First-principles data

compound  space group  functional  result
orthorhombic Ga1 Ge1 N1 Y4  No. 63  r²SCAN  average QTAIM atomic volume of Y 16.9 Å³; average QTAIM atomic volume of Ga 39.6 Å³; average QTAIM atomic volume of Ge 39.6 Å³; average QTAIM atomic volume of N 15.0 Å³
monoclinic Au2 Mg4 Pd3  No. 12  r²SCAN  average QTAIM atomic volume of Mg 5.6 Å³; average QTAIM atomic volume of Pd 23.4 Å³; average QTAIM atomic volume of Au 27.2 Å³
rhombohedral Co1 Cu2 Sc4 Zn1  No. 166  r²SCAN  average QTAIM atomic volume of Sc 11.6 Å³; average QTAIM atomic volume of Co 22.6 Å³; average QTAIM atomic volume of Cu 22.1 Å³; average QTAIM atomic volume of Zn 23.0 Å³
cubic Be1 Hg3 Te4  No. 215  r²SCAN+rVV10  average QTAIM atomic volume of Hg 29.3 Å³; average QTAIM atomic volume of Be 3.3 Å³; average QTAIM atomic volume of Te 39.6 Å³
rhombohedral Nb7 Pt1  No. 166  r²SCAN  average QTAIM atomic volume of Nb 16.8 Å³; average QTAIM atomic volume of Pt 22.8 Å³
orthorhombic Au1 Nb1 Rh1 Ru1  No. 47  r²SCAN  average QTAIM atomic volume of Nb 12.3 Å³; average QTAIM atomic volume of Ru 15.6 Å³; average QTAIM atomic volume of Rh 15.5 Å³; average QTAIM atomic volume of Au 17.5 Å³
orthorhombic Ni2 S2 Sc7  No. 44  r²SCAN  average QTAIM atomic volume of Sc 13.4 Å³; average QTAIM atomic volume of Ni 30.2 Å³; average QTAIM atomic volume of S 25.6 Å³
orthorhombic Gd2 N4 U1  No. 55  r²SCAN  average QTAIM atomic volume of Gd 15.2 Å³; average QTAIM atomic volume of U 15.0 Å³; average QTAIM atomic volume of N 14.1 Å³
monoclinic Cr5 S8 Tl1  No. 12  r²SCAN  average QTAIM atomic volume of Tl 28.6 Å³; average QTAIM atomic volume of Cr 9.5 Å³; average QTAIM atomic volume of S 22.9 Å³
C6H11N3O3  P21  r²SCAN+rVV10  average QTAIM atomic volume of C 7.7 Å³; average QTAIM atomic volume of H 5.2 Å³; average QTAIM atomic volume of O 17.2 Å³; average QTAIM atomic volume of N 13.2 Å³
SrSc4Mg5  P4/mmm  r²SCAN  average QTAIM atomic volume of Sr 24.3 Å³; average QTAIM atomic volume of Sc 19.3 Å³; average QTAIM atomic volume of Mg 30.9 Å³
cubic strontium hafnium oxide  No. 221  r²SCAN  average QTAIM atomic volume of Sr 17.3 Å³; average QTAIM atomic volume of Hf 9.5 Å³; average QTAIM atomic volume of O 14.3 Å³
Zr2Fe3Si4  Cmce  r²SCAN  average QTAIM atomic volume of Zr 13.3 Å³; average QTAIM atomic volume of Fe 12.7 Å³; average QTAIM atomic volume of Si 15.0 Å³
Ti5O8  P1  r²SCAN+U  average QTAIM atomic volume of Ti 8.0 Å³; average QTAIM atomic volume of O 12.8 Å³
Sc4Cu2AgGa  R-3m  r²SCAN  average QTAIM atomic volume of Sc 11.8 Å³; average QTAIM atomic volume of Cu 22.6 Å³; average QTAIM atomic volume of Ag 26.9 Å³; average QTAIM atomic volume of Ga 26.1 Å³
La5Pt3  P63/mcm  r²SCAN  average QTAIM atomic volume of La 25.2 Å³; average QTAIM atomic volume of Pt 32.6 Å³